Relaxed structures from a DFT study of SiH2Cl adsorbed on Ru/Si-terminated CsCl-type RuSi(110) precovered with 2.1 tmm per nm²

They can include metastable forms and reference structures, such as a clean host or a free molecule. Learned potentials proposed many of the starting structures, and made any amorphous part.

A slab (C8ClH14Ru32Si33), relaxed in rev-vdW-DF2 with the first 32 atoms held:
88
Lattice="10.1525 0 0 -3.3842 9.5719 0 0 0 22.5" pbc="T T F"
Ru 0.846 1.196 6
Si 3.384 1.196 6
Ru 5.922 1.196 6
Si 8.46 1.196 6
Si 0 3.59 6
Ru 2.538 3.59 6
Si 5.076 3.59 6
Ru 7.614 3.59 6
Ru -0.846 5.982 6
Si 1.692 5.982 6
Ru 4.23 5.982 6
Si 6.768 5.982 6
Si -1.692 8.375 6
Ru 0.846 8.375 6
Si 3.384 8.375 6
Ru 5.922 8.375 6
Si 0 0 8.072
Ru 2.538 0 8.072
Si 5.076 0 8.072
Ru 7.614 0 8.072
Ru -0.846 2.393 8.072
Si 1.692 2.393 8.072
Ru 4.23 2.393 8.072
Si 6.768 2.393 8.072
Si -1.692 4.786 8.072
Ru 0.846 4.786 8.072
Si 3.384 4.786 8.072
Ru 5.922 4.786 8.072
Ru -2.538 7.179 8.072
Si 0 7.179 8.072
Ru 2.538 7.179 8.072
Si 5.076 7.179 8.072
Ru 0.822 1.216 10.147
Ru 5.9 1.227 10.092
Si 8.443 1.167 10.147
Ru 2.544 3.591 10.124
Ru 7.639 3.573 10.141
Ru -0.848 5.992 10.12
Si 1.712 6.006 10.121
Ru 4.26 5.952 10.081
Ru 0.811 8.396 10.09
Si 3.387 8.368 10.149
Ru 5.96 8.37 10.083
Si 3.399 1.189 10.222
Si 0.013 3.599 10.201
Si 5.075 3.594 10.211
Si 6.745 6.004 10.218
Si -1.691 8.382 10.211
Si 8.435 4.827 12.111
Ru 2.519 7.137 12.062
Ru 4.231 9.566 12.079
Ru 2.548 0.011 12.222
Si 1.725 2.393 12.15
Ru 4.233 2.391 12.218
Si 6.762 2.396 12.202
Ru 0.815 4.754 12.223
Ru 5.934 4.796 12.219
Si -0.017 7.163 12.247
Ru 7.606 7.184 12.215
Si -3.382 9.565 12.222
Ru 9.305 2.386 12.321
Si 3.378 4.77 12.253
Si 4.977 7.213 12.538
Si 1.752 9.49 12.46
H 9.146 2.334 14.017
Si -0.073 3.839 14.213
C 1.869 9.45 14.45
C 2.772 0.129 14.461
C 4.067 0.747 14.518
C 4.262 2.165 14.459
C 6.032 4.993 14.469
C 6.19 6.416 14.544
C 7.464 7.066 14.468
C 4.975 7.252 14.515
H 6.177 0.335 14.822
H 1.942 0.747 14.817
H 5.24 2.497 14.815
H 3.43 2.773 14.821
H 6.893 4.403 14.799
H -1.832 6.472 14.8
H -2.681 8.092 14.842
H 1.72 8.435 14.835
H -0.633 8.677 14.84
H 5.078 4.626 14.854
H 4.08 6.769 14.924
H 5.115 8.266 14.909
H -1.128 4.489 15.052
Cl 1.101 3.078 15.81

A slab (C8ClH14Ru32Si33), relaxed in rev-vdW-DF2 with the first 32 atoms held:
88
Lattice="10.1525 0 0 -3.3842 9.5719 0 0 0 22.5" pbc="T T F"
Ru 0.846 1.196 6
Si 3.384 1.196 6
Ru 5.922 1.196 6
Si 8.46 1.196 6
Si 0 3.59 6
Ru 2.538 3.59 6
Si 5.076 3.59 6
Ru 7.614 3.59 6
Ru -0.846 5.982 6
Si 1.692 5.982 6
Ru 4.23 5.982 6
Si 6.768 5.982 6
Si -1.692 8.375 6
Ru 0.846 8.375 6
Si 3.384 8.375 6
Ru 5.922 8.375 6
Si 0 0 8.072
Ru 2.538 0 8.072
Si 5.076 0 8.072
Ru 7.614 0 8.072
Ru -0.846 2.393 8.072
Si 1.692 2.393 8.072
Ru 4.23 2.393 8.072
Si 6.768 2.393 8.072
Si -1.692 4.786 8.072
Ru 0.846 4.786 8.072
Si 3.384 4.786 8.072
Ru 5.922 4.786 8.072
Ru -2.538 7.179 8.072
Si 0 7.179 8.072
Ru 2.538 7.179 8.072
Si 5.076 7.179 8.072
Ru 0.806 1.204 10.133
Ru 5.881 1.236 10.102
Ru 2.522 3.569 10.075
Ru 7.638 3.557 10.127
Ru -0.857 5.964 10.073
Ru 4.273 5.971 10.08
Ru 5.969 8.35 10.106
Ru 0.823 8.415 10.073
Si 3.388 1.208 10.22
Si 8.437 1.162 10.169
Si 0.012 3.596 10.172
Si 5.052 3.623 10.243
Si 1.714 6.013 10.177
Si 6.773 5.995 10.216
Si -1.65 8.369 10.247
Si 3.376 8.367 10.15
Si 6.806 2.334 12.143
Si -1.709 4.892 12.129
Ru 2.544 7.196 12.103
Ru 4.191 9.525 12.095
Ru 2.517 0.041 12.232
Si 10.084 0.02 12.159
Si 1.782 2.416 12.176
Ru 4.244 2.461 12.235
Ru 0.82 4.742 12.19
Ru 5.981 4.765 12.229
Ru -2.48 7.223 12.238
Ru -0.832 2.4 12.296
Si 5.082 7.145 12.269
Si 1.654 9.563 12.27
Si 3.269 4.905 12.8
Si 0.149 7.084 12.823
H 9.083 2.352 13.982
Si -0.099 3.821 14.18
C 2.238 0.076 14.495
C 4.478 2.603 14.453
C 6.136 4.474 14.486
C -2.448 7.514 14.455
C 4.809 3.999 14.578
C -1.213 8.242 14.595
H 1.317 0.626 14.697
H 5.278 1.914 14.748
H 6.931 3.752 14.691
C 3.683 4.961 14.68
C 0.035 7.45 14.712
H 6.806 8.074 14.742
H 3.139 0.532 14.901
H 3.508 2.356 14.887
H 6.303 5.467 14.897
H 7.751 6.518 14.9
H -1.138 4.539 14.989
H 3.994 5.97 14.979
H 0.899 8.033 15.055
H 2.857 4.595 15.299
H -0.088 6.536 15.307
Cl 0.976 3.005 15.825

A slab (C8ClH14Ru32Si33), relaxed in rev-vdW-DF2 with the first 32 atoms held:
88
Lattice="10.1525 0 0 -3.3842 9.5719 0 0 0 22.5" pbc="T T F"
Ru 0.846 1.196 6
Si 3.384 1.196 6
Ru 5.922 1.196 6
Si 8.46 1.196 6
Si 0 3.59 6
Ru 2.538 3.59 6
Si 5.076 3.59 6
Ru 7.614 3.59 6
Ru -0.846 5.982 6
Si 1.692 5.982 6
Ru 4.23 5.982 6
Si 6.768 5.982 6
Si -1.692 8.375 6
Ru 0.846 8.375 6
Si 3.384 8.375 6
Ru 5.922 8.375 6
Si 0 0 8.072
Ru 2.538 0 8.072
Si 5.076 0 8.072
Ru 7.614 0 8.072
Ru -0.846 2.393 8.072
Si 1.692 2.393 8.072
Ru 4.23 2.393 8.072
Si 6.768 2.393 8.072
Si -1.692 4.786 8.072
Ru 0.846 4.786 8.072
Si 3.384 4.786 8.072
Ru 5.922 4.786 8.072
Ru -2.538 7.179 8.072
Si 0 7.179 8.072
Ru 2.538 7.179 8.072
Si 5.076 7.179 8.072
Ru 0.886 1.173 10.095
Ru 5.883 1.205 10.082
Si 8.463 1.2 10.147
Si -0.016 3.567 10.129
Ru 2.525 3.593 10.126
Ru 7.579 3.619 10.094
Ru -0.839 5.972 10.126
Ru 4.217 5.987 10.126
Ru 5.944 8.342 10.083
Ru 0.854 8.365 10.125
Si 3.384 1.194 10.21
Si 5.09 3.583 10.224
Si 1.703 5.998 10.198
Si 6.766 5.981 10.21
Si -1.702 8.386 10.224
Si 3.395 8.391 10.167
Ru 7.624 0.014 12.08
Ru -0.824 2.424 12.069
Si 3.364 4.766 12.141
Si -0.012 7.154 12.141
Si 5.092 0.039 12.193
Si 1.709 2.387 12.225
Ru 4.234 2.406 12.212
Ru 5.89 4.8 12.226
Si 8.449 4.8 12.226
Ru -2.527 7.187 12.212
Ru 2.547 7.192 12.22
Si 5.108 7.207 12.193
Ru -0.822 9.546 12.226
Ru 0.858 4.803 12.26
Si 10.095 0.077 12.518
Si 6.86 2.365 12.518
C 10.093 0.106 14.495
C 6.889 2.374 14.496
C 4.399 2.525 14.458
C 5.661 3.197 14.533
C 5.783 4.62 14.479
C -2.469 7.381 14.457
C -2.257 8.796 14.533
C -0.957 9.387 14.479
Si 1.11 5.158 14.566
H 4.414 1.499 14.83
H 3.538 3.104 14.807
H 4.902 5.187 14.801
H -1.635 6.764 14.806
Cl 2.398 6.981 14.786
H 6.712 7.053 14.83
H -0.128 8.748 14.803
H 2.48 0.835 14.864
H 0.113 1.117 14.885
H 6.77 1.368 14.915
H 7.784 2.876 14.885
H 6.725 5.012 14.866
H 5.8 9.229 14.914
H 1.895 4.236 15.458
H -0.022 5.591 15.457

A slab (C8H12Ru32Si32), relaxed in rev-vdW-DF2 with the first 32 atoms held:
84
Lattice="10.1525 0 0 -3.3842 9.5719 0 0 0 22.5" pbc="T T F"
Ru 0.846 1.196 6
Si 3.384 1.196 6
Ru 5.922 1.196 6
Si 8.46 1.196 6
Si 0 3.59 6
Ru 2.538 3.59 6
Si 5.076 3.59 6
Ru 7.614 3.59 6
Ru -0.846 5.982 6
Si 1.692 5.982 6
Ru 4.23 5.982 6
Si 6.768 5.982 6
Si -1.692 8.375 6
Ru 0.846 8.375 6
Si 3.384 8.375 6
Ru 5.922 8.375 6
Si 0 0 8.072
Ru 2.538 0 8.072
Si 5.076 0 8.072
Ru 7.614 0 8.072
Ru -0.846 2.393 8.072
Si 1.692 2.393 8.072
Ru 4.23 2.393 8.072
Si 6.768 2.393 8.072
Si -1.692 4.786 8.072
Ru 0.846 4.786 8.072
Si 3.384 4.786 8.072
Ru 5.922 4.786 8.072
Ru -2.538 7.179 8.072
Si 0 7.179 8.072
Ru 2.538 7.179 8.072
Si 5.076 7.179 8.072
Ru 0.876 1.181 10.099
Ru 5.9 1.224 10.083
Ru 2.563 3.566 10.099
Ru 7.589 3.612 10.099
Ru -0.877 5.998 10.099
Ru 4.252 5.954 10.082
Ru 0.812 8.386 10.083
Ru 5.956 8.364 10.082
Si 3.399 1.185 10.231
Si 8.463 1.2 10.162
Si 0 3.589 10.174
Si 5.076 3.589 10.213
Si 1.689 5.978 10.161
Si 6.752 5.993 10.231
Si -1.692 8.375 10.213
Si 3.385 8.374 10.164
Ru 7.628 0.018 12.08
Ru -0.846 2.393 12.117
Ru 0.845 4.785 12.117
Ru 2.526 7.158 12.08
Ru 2.54 0.011 12.215
Si 1.652 2.421 12.201
Ru 4.219 2.388 12.215
Si 6.766 2.394 12.23
Si -1.652 4.757 12.2
Si 3.388 4.784 12.23
Ru 5.934 4.791 12.215
Si -0.003 7.18 12.23
Ru 7.612 7.166 12.215
Si -3.382 9.569 12.231
Si 4.993 7.237 12.541
Si 1.774 9.513 12.532
C 2.664 0.17 14.467
C 3.947 0.798 14.539
C 4.117 2.216 14.468
C 6.045 4.957 14.467
C 6.211 6.376 14.542
C 7.491 7.009 14.468
C 5.004 7.227 14.515
C 1.767 9.515 14.507
H 1.815 0.787 14.782
H 3.256 2.814 14.785
H 6.91 4.362 14.78
H -1.81 6.395 14.781
H 6.054 0.416 14.912
H 5.072 2.576 14.853
H 5.092 4.593 14.854
H 4.104 6.748 14.919
H -2.639 8.029 14.854
H 5.151 8.234 14.921
H 1.616 8.506 14.909
H -0.746 8.723 14.854
